Calculations on ZrTiSe₃Te (Cm) with r²SCAN+rVV10 yield a ⟨dNN⟩ (Zr site, 6-fold coordination) of 2.712 Å.
With r²SCAN, we obtain for ZrGe₃O₈ (C2/m) a ⟨dNN⟩ (Zr site, 6-fold coordination) of 2.072 Å.
With r²SCAN+D3(BJ), we obtain for Hf₂ZrSe₄Te₂ (Cm) a ⟨dNN⟩ (Zr site, 6-fold coordination) of 2.759 Å.
Calculations on ZrTa₂SnSe₈ (P2/m) with r²SCAN+rVV10 yield a ⟨dNN⟩ (Zr site, 6-fold coordination) of 2.679 Å.
With r²SCAN+rVV10, we obtain for Zr2SSe3 (Pm) a ⟨dNN⟩ (Zr site, 6-fold coordination) of 2.662 Å.
With rev-vdW-DF2, we obtain for Zr₃SSe₃Te₂ (Cm) a ⟨dNN⟩ (Zr site, 6-fold coordination) of 2.745 Å.
Calculations on ZrNbS₄ (P2/m) with r²SCAN+D3(BJ) yield a ⟨dNN⟩ (Zr site, 6-fold coordination) of 2.549 Å.
Calculations on Hf₂ZrSnTe₆S₂ (P2/m) with r²SCAN+rVV10 yield a ⟨dNN⟩ (Zr site, 6-fold coordination) of 2.700 Å.
With HSE, we obtain for BaZrS₄ (C2/c) a ⟨dNN⟩ (Zr site, 6-fold coordination) of 2.576 Å.